Computed values

compound; space group; case; method; remark; result; lab value
wulfenite (MoO4Pb); -; -; DFT-r2SCAN; -; "energy above hull 0.0 meV/atom; cohesive energy 5.28 eV/atom; density 6.79 g/cm³; formation energy with spin-orbit coupling -1.912 eV/atom"; density = 6.92 g/cm³ (scheelite), formation enthalpy = -1051.9 kJ/mol (wulfenite, 298.15 K)
rhombohedral GdO2Rb; No. 166; -; DFT-r2SCAN; -; formation energy -2.86 eV/atom; -
half-Heusler TiPtSn; F-43m; electrons; r2SCAN + SOC; The undoped crystal's own electrons and holes change the coefficient by 10 μV/K or more up to 10¹⁸ per cm³ at 600 K and up to 10¹⁹ at 900 K, and the second set's often at heavier doping and lower temperature too. Those values hang on the gap, and on giving electrons and holes the same relaxation time; "Seebeck coefficient at 900 K (doping 1e+18 per cm³) -71 μV/K; Seebeck coefficient at 900 K (doping 1e+19 per cm³) -507 μV/K; Seebeck coefficient at 900 K (doping 1e+20 per cm³) -424 μV/K; Seebeck coefficient at 900 K (doping 1e+21 per cm³) -237 μV/K"; -
AgCdInSe3; Cm; -; r2SCAN+rVV10; -; "mean on site force constant (Ag) 51 N/m; mean on site force constant (Cd) 88 N/m; mean on site force constant (In) 135 N/m; mean on site force constant (Se) 118 N/m"; -
Al4CO4; Cmc21; electrons; HSE06 + SOC; -; "Seebeck coefficient at 900 K (doping 1e+18 per cm³) -518 μV/K; Seebeck coefficient at 900 K (doping 1e+19 per cm³) -322 μV/K; Seebeck coefficient at 900 K (doping 1e+20 per cm³) -143 μV/K"; -
monoclinic Bi14O36Se5; No. 5; -; DFT-r2SCAN; signs depend on the cell's orientation; "Pockels coefficient (r63) 0.12 pm/V; Pockels coefficient (r12) -0.08 pm/V"; -
2H-GaP; -; -; DFT-r2SCAN; signs depend on the cell's orientation; "piezoelectric stress coefficient (e15) 0.02 C/m²; piezoelectric stress coefficient (e31) 0.03 C/m²; piezoelectric stress coefficient (e33) -0.21 C/m²"; -
alpha-BeH2; No. 72; electrons in the conduction band; HSE06 + SOC; -; "Seebeck coefficient at 300 K (doping 1e+18 per cm³) -462 μV/K; Seebeck coefficient at 300 K (doping 1e+19 per cm³) -267 μV/K; Seebeck coefficient at 300 K (doping 1e+20 per cm³) -102 μV/K; Seebeck coefficient at 300 K (doping 1e+21 per cm³) -47 μV/K"; -
double perovskite AlH6LiNa2; -; electrons in the conduction band; HSE06 + SOC; -; "highest power factor over relaxation time (300 K) 24 ×10¹⁰ W/(m K² s); highest power factor over relaxation time (600 K) 78 ×10¹⁰ W/(m K² s); highest power factor over relaxation time (900 K) 130 ×10¹⁰ W/(m K² s)"; -
monoclinic N2STe2Y4; No. 12; -; r2SCAN + SOC; The undoped crystal's own electrons and holes change the coefficient by 10 μV/K or more up to 10¹⁸ per cm³ at 900 K, and the second set's often at heavier doping and lower temperature too. Those values hang on the gap, and on giving electrons and holes the same relaxation time. r2SCAN usually makes a gap too narrow. HSE06 gives these bands a gap of 1.51 eV; "undoped Seebeck coefficient with scattering by density of states (600 K) 543 μV/K; undoped Seebeck coefficient with scattering by density of states (900 K) 245 μV/K"; -
Sr2Mn3O8; C2/m; -; r2SCAN+U; -; "highest phonon frequency 697 cm-1; highest longitudinal phonon frequency at gamma 694 cm-1; mean phonon frequency 378 cm-1; Debye temperature of the mean phonon frequency 726 K; widest phonon gap 0 cm-1; zero point energy 70.3 meV/atom"; -
cubic O2Si; No. 217; -; DFT-r2SCAN; -; static dielectric constant 3.1; O2Si (amorphous, fused quartz): static permittivity = 3.78 (at 1 kHz)
rutile F2Mg; -; electrons in the conduction band; PBEsol on HSE06 bands; -; "drift mobility at 300 K (a) 48 cm²/(V s); drift mobility at 300 K (c) 60 cm²/(V s)"; -
tetragonal Cd2SeTe; No. 115; p-type conduction; HSE06 + SOC; -; "Seebeck coefficient at 900 K (doping 1e+18 per cm³) 630 μV/K; Seebeck coefficient at 900 K (doping 1e+19 per cm³) 436 μV/K; Seebeck coefficient at 900 K (doping 1e+20 per cm³) 249 μV/K; Seebeck coefficient at 900 K (doping 1e+21 per cm³) 107 μV/K"; -
monoclinic C6H6ClNO2; No. 11; -; r2SCAN+rVV10; -; "mean phonon frequency (C) 882 cm-1; mean phonon frequency (H) 1670 cm-1; mean phonon frequency (O) 492 cm-1; mean phonon frequency (N) 811 cm-1; mean phonon frequency (Cl) 131 cm-1"; -
monoclinic CaP2; No. 14; p-type conduction; r2SCAN + SOC; The undoped crystal's own electrons and holes change the coefficient by 10 μV/K or more up to 10¹⁸ per cm³ at 900 K, and the second set's often at heavier doping and lower temperature too. Those values hang on the gap, and on giving electrons and holes the same relaxation time. r2SCAN usually makes a gap too narrow. HSE06 gives these bands a gap of 1.52 eV; "Seebeck coefficient at 900 K (doping 1e+18 per cm³) 573 μV/K; Seebeck coefficient at 900 K (doping 1e+19 per cm³) 435 μV/K; Seebeck coefficient at 900 K (doping 1e+20 per cm³) 245 μV/K; Seebeck coefficient at 900 K (doping 1e+21 per cm³) 103 μV/K"; -
cubic C4Ta3Zr; No. 221; -; PBEsol + SOC; -; "electron phonon coupling lambda 0.67; three lowest branches share of lambda 31 %; superconducting temperature 5.7 K; superconducting temperature anisotropic 5.9 K; superconducting temperature by McMillan's formula 6.8 K; superconducting temperature by Allen and Dynes formula 7.1 K"; -
tetragonal BaP2Zn2; No. 139; electrons in the conduction band; r2SCAN + SOC; The undoped crystal's own electrons and holes change the coefficient by 10 μV/K or more up to 10¹⁸ per cm³ at 300 K, up to 10¹⁹ at 600 K and up to 10¹⁹ at 900 K, and the second set's often at heavier doping and lower temperature too. Those values hang on the gap, and on giving electrons and holes the same relaxation time. r2SCAN usually makes a gap too narrow. HSE06 gives these bands a gap of 0.53 eV; "Seebeck coefficient at 300 K (doping 1e+18 per cm³) -242 μV/K; Seebeck coefficient at 300 K (doping 1e+19 per cm³) -177 μV/K; Seebeck coefficient at 300 K (doping 1e+20 per cm³) -51 μV/K"; -
hexagonal Ga2P2Sr; No. 194; T = 600 K; DFT-r2SCAN; -; "lattice thermal conductivity 4.9 W/(m K); isotopically pure lattice thermal conductivity 4.9 W/(m K); lattice thermal conductivity in 100 nm grains 3.5 W/(m K); lattice thermal diffusivity 2.7 mm²/s; isochoric heat capacity 1.81 MJ/(m³ K); heat capacity weighted anharmonic linewidth percent of frequency 2.1"; -
Ca2Ga2Se2S3; P-3m1; at 300 K; r2SCAN+rVV10; -; "median speed (heat carriers along the worst direction) 0.98 km/s; median lifetime (heat carriers along the worst direction) 46 ps"; -
trigonal Ca3SSe2; No. 164; -; r2SCAN+rVV10 and r2SCAN; -; mean longitudinal polar phonon 37 meV; -
phi-Al10Mn3; -; -; DFT-r2SCAN; -; "compliances at 0 K (S11 + S12) 4.18 1/TPa; compliances at 0 K (S13) -1.22 1/TPa; compliances at 0 K (S33) 6.76 1/TPa"; -
SbOSe; C2; at 600 K; r2SCAN+rVV10; -; "median speed (heat carriers along the best direction) 1.4 km/s; median lifetime (heat carriers along the best direction) 2.7 ps"; -
orthorhombic La3O7Sb; No. 63; electrons in the conduction band; r2SCAN + SOC; -; "Seebeck coefficient at 300 K (doping 1e+18 per cm³) -434 μV/K; Seebeck coefficient at 300 K (doping 1e+19 per cm³) -241 μV/K; Seebeck coefficient at 300 K (doping 1e+20 per cm³) -86 μV/K; Seebeck coefficient at 300 K (doping 1e+21 per cm³) -22 μV/K"; -